{"formula": "wet-etch step in which aqueous F⁻ breaks the Si-O bond of the SiO2 cluster model SiF3-OSi(OSiH3)3", "case": "with 3 extra explicit water molecules and 1 M etchant, via an associative route", "xc": "ωB97M-V/SMD//B3LYP-D4", "remark": "this method missed its lab check", "electronic energy of the fourth transition structure (breaking of the Si–O bond) measured from the reactants at infinite separation [kJ/mol]": -94.1, "electronic energy of the product complex relative to the isolated reactants [kJ/mol]": -114.5}
{"formula": "gas-phase reaction Ru(cod)(CO)3 → Ru(cod)(CO)2 + CO", "case": "cod: 1,5-cyclooctadiene", "xc": "a collision-limit estimate on PBE0-D3(BJ) with Lindemann falloff", "remark": "not checked against measurements", "decadic logarithm of the maximum rate coefficient in s⁻¹ at 300 °C in 100 Pa of N2": 4.5}
{"formula": "reaction 1/2 [RhCl(PF3)2]2(g) + 1/2 Zn(C2H5)2(g) → Rh(s) + 1/2 ZnCl2(g) + 2 PF3(g) + 1/2 C2H4(g) + 1/2 C2H6(g)", "xc": "optB88-vdW//rev-vdW-DF2", "remark": "this method missed its lab check, putting depositions too far uphill", "reaction energy (electronic) [eV]": 0.35, "free energy change of the reaction at 200 °C, 1 bar of each gas [eV]": -1.62, "free energy change of the reaction at 300 °C, 1 bar of each gas [eV]": -1.99, "free energy change of the reaction at 400 °C, 1 bar of each gas [eV]": -2.36}
{"formula": "tungsten disilicide (WSi2)", "sg": "No. 139", "case": "C11b, [110](001) shear, all other σ_ij = 0", "xc": "r2SCAN meta-GGA", "volume strain ε_V under 1.4% applied shear strain [%]": 0.0, "volume strain ε_V under 3.5% applied shear strain [%]": 0.1, "volume strain ε_V under 7% applied shear strain [%]": 0.4, "volume strain ε_V under 10.5% applied shear strain [%]": 0.8, "volume strain ε_V under 14% applied shear strain [%]": 1.4, "volume strain ε_V under 17.5% applied shear strain [%]": 2.2}
{"formula": "the reaction CH2CCHCCH2* → CH2CCHCCH* + H* on Al-terminated RuAl(100)", "xc": "RPBE//rev-vdW-DF2", "remark": "not checked against measurements", "Δ_rE for separately adsorbed species [eV]": 0.59}
{"formula": "aqueous cleavage of the Hf-O bond of Hf(OH)3-OTi(OH)3 (a cluster model of doped or mixed HfO2) by H2O2 (keeping its O-O bond)", "case": "with 3 extra explicit water molecules and 1 M etchant, route where the new group first attaches to the metal", "xc": "r2SCAN-D4/SMD//B3LYP-D4", "remark": "this method missed its lab check; includes the metal's uptake of water; the metal may hold too few waters; forms with a further bridge, which can be much lower, were left out", "ΔG(separated reactants → reactant complex) at 25 °C [kJ/mol]": -57.1, "Gibbs energy change at 25 °C on going from the separated reactants to transition state 1 (Hf-O formation accompanied by 2 H transfers) [kJ/mol]": -21.0, "Gibbs free energy of the first intermediate (bond intact, new non-water ligand on the metal) relative to the separated reactants at 25 °C [kJ/mol]": -67.9, "G_rel of TS2 (Hf–O forming, 2 × H transfer, 25 °C, zero at isolated reactants) [kJ/mol]": -36.3, "free energy of intermediate 2, with the bond unbroken and a new non-aqua ligand on the metal centre, relative to the isolated reactants at 25 °C [kJ/mol]": -50.0, "ΔG(TS3, Hf–O cleavage) vs. separated reactants at 25 °C [kJ/mol]": -8.4}
{"formula": "solid Mo(C2HF2N)(CO)5 (C2HF2N has SMILES [C-]#[N+]C(F)F)", "case": "molecular solid, P-1, 2 f.u. per primitive cell, assumed isostructural with the chromium analogue", "xc": "r2SCAN-D4//rev-vdW-DF2", "remark": "the same calculation in rev-vdW-DF2 missed its lab check on differences between like compounds", "static sublimation energy without vibrational contributions [kJ/mol]": 92.2, "enthalpy of sublimation at 298 K [kJ/mol]": 86.4, "van der Waals (D4) contribution to the static-lattice sublimation energy [kJ/mol]": 49.3}
{"formula": "Mo(NH2)Br3* → Mo(NH)Br3* + H* on the Mo/N-terminated β-Mo2N(001) surface", "xc": "r2SCAN+rVV10//rev-vdW-DF2", "remark": "the same calculation in rev-vdW-DF2 missed its lab check; may include the slab's own magnetism", "reaction barrier measured from the adsorbed reactant [eV]": 1.64}
{"formula": "Ru at the coincidence heterointerface formed by Ta-terminated trigonal Ta2N(0001) and Cu(111)", "case": "energetically preferred site, 0.72 nm² of interface per solute atom, 13:9 surface cells matched at 13.9°, mismatch strain of -1.2% and -1.2% taken up by Ta2N", "xc": "r2SCAN meta-GGA", "remark": "an idealized interface, with no sites tried inside the Ta2N", "minimum Ru-Ta distance from the solute [Å]": 2.44, "minimum Ru-Cu distance from the solute [Å]": 2.51, "Bader partial charge of the Ru impurity atom [e]": -0.64, "Hirshfeld magnetic moment of the Ru solute [Bohr magnetons]": 0.00, "Voronoi cell volume of the Ru solute [Å^3]": 13.1}
{"formula": "CaNiGa2", "sg": "Cmcm", "case": "r2SCAN structure, axes a < c < b", "xc": "LAK + Boltzmann transport with a constant mean free path", "remark": "not checked against measurements", "orbital MR (B ⊥ I, Bλ = 100 T nm, three-axis average) [%]": 1.9, "orbital MR (B ⊥ I, Bλ = 1000 T nm, three-axis average) [%]": 41, "longitudinal orbital MR (three-axis average, field × mean free path = 100 T nm) [%]": 0.47, "longitudinal orbital MR (three-axis average, field × mean free path = 1000 T nm) [%]": 12}
{"formula": "an isolated pair of neutral Cu and Zr atoms", "case": "lowest electronic state found, head-on collision, by centre-of-mass energy", "xc": "scalar-relativistic Hartree-Fock", "remark": "not checked against measurements", "distance of closest approach at 3 eV [Å]": 1.951, "distance of closest approach at 10 eV [Å]": 1.586, "distance of closest approach at 30 eV [Å]": 1.305, "distance of closest approach at 100 eV [Å]": 1.032, "distance of closest approach at 300 eV [Å]": 0.808, "distance of closest approach at 1000 eV [Å]": 0.604}
{"formula": "2H-WS2 (space group P63/mmc) doped with 2.3×10²¹ cm⁻³ chlorine occupying 6.25% of the sulfur sites", "case": "layered crystal in bulk form, neutral dopant superlattice, r2SCAN+rVV10 cell parameters of the undoped host, SOC excluded", "xc": "HSE06 on r2SCAN+rVV10 geometries", "remark": "not checked against measurements", "height of the Fermi level above the conduction band bottom for rigid-band doping of the pure crystal to the same free-electron density [eV]": 0.273, "D(E_F) for rigid bands of the pure host at matched electron density [per eV per cm³]": 1.5e+22}